rev-vdW-DF2 predicts that a single Bi adatom on graphene (remark: the same calculation in r2SCAN+rVV10 missed its lab check on barriers; a barrier under about 0.01 eV isn't resolved; the search for paths was incomplete) has an E$_{a}$ for hopping along the fast-diffusion direction of 0.002 eV.
rev-vdW-DF2 predicts that a lone titanium adatom on otherwise adsorbate-free β-Mo$_{2}$N(001) (remark: the same calculation in r2SCAN+rVV10 missed its lab check on barriers) has an E$_{a}$ for hopping along the fast-diffusion direction of 0.533 eV.
r²SCAN+rVV10 predicts that a single Ni adatom on the Nb(100) surface (remark: this method missed its lab check on barriers; the program warned about an electronic state) has an E$_{a}$ for hopping along the fast-diffusion direction of 0.963 eV.
PBEsol predicts that a lone Mo adatom on the Cr-alloyed Cu(100) surface, with Cr in 25% of top-layer sites (remark: not checked against measurements; the search for paths was incomplete; a lower route may have been missed; a saddle lies slightly off the traced path; functionals disagree on its spin; the added element's arrangement is assumed) has an E$_{a}$ for hopping along the fast-diffusion direction of 1.546 eV, a hopping diffusion barrier E$_{hop}$ along the next-easiest direction after the easiest of 1.589 eV and an E$_{a}$ for exchange with a surface atom of 0.648 eV.